Crystal, Space group, Method, Bulk elastic modulus [GPa]
RaThSbS, P4/nmm, r2SCAN+rVV10, 61
Li4CaMg2Ge2N6, P-1, DFT-r2SCAN, 77
LaMgIn, P-62m, DFT-r2SCAN, 49
Mn₂Pd₅Sn, "Pbam, #55", DFT-r2SCAN, 150
EuPb₂Bi, "P4/mmm, #123", r2SCAN+rVV10, 47
YAlGeO₅, "Pbam, #55", DFT-r2SCAN, 198
GdLu₇Mo₁₂O₄₈, "P1, #1", DFT-r2SCAN, 51
K₂Ni₄CuSn₃, "I4/mmm, #139", r2SCAN+rVV10, 23
dizirconium carbide, "R3̄m, #166", r2SCAN+rVV10, 126
Pb₂TiOF₆, "C2/m, #12", DFT-r2SCAN, 41
MnHf₃Se₇, "P3̄, #147", r2SCAN+U, 37
SrLaCuSe3, Pnma, DFT-r2SCAN, 58